The reaction SiH2Cl2(g) → SiH2Cl* + Cl* (dissociative adsorption) at the two atoms of one dimer (bare Si and bare Si) on Br/Si(001)-(2×1), Br-covered everywhere but the reaction site (periodic surface cell, 2.36 nm²) was studied in transition-state theory on HSE06-D3(BJ)//r2SCAN+rVV10 with a ωB97M-V cluster correction (remark: r2SCAN+rVV10 missed its lab check on barriers), where its log10 of the surface reaction rate constant in s⁻¹, starting from the adsorbed state, at 1000 °C equals 11.4.
Within transition-state theory on HSE06-D3(BJ)//r2SCAN+rVV10, the etch step (*O)3Si(SH) + HF(g) + H2O(g) → (*O)3SiF + H2O(g) + H2S(g) (HF replacing SH, with H2O as the proton's relay) on SiO$_{2}$(101) surface in the α-cristobalite phase with a silanol number of 4.9 OH/nm² (single silanols) (supercell cross-section 1.63 nm²) (remark: r2SCAN+rVV10 missed its lab check on barriers) is found to have a log10 k (k in s⁻¹, reaction from the adsorbed state, 25 °C) of -10.4, a log10 k (k in s⁻¹, reaction from the adsorbed state, 250 °C) of -1.2 and a log10 k (k in s⁻¹, reaction from the adsorbed state, 600 °C) of 3.7.